DFT results

- rhombohedral CsLiTlBi [R3m]: MS2 (remark: doubtful: it includes the strain energy of another functional's geometry) ΔH_f -0.35 eV per atom
- MnAg2 [C2/m]: PBEsol ΔH_f 0.25 eV per atom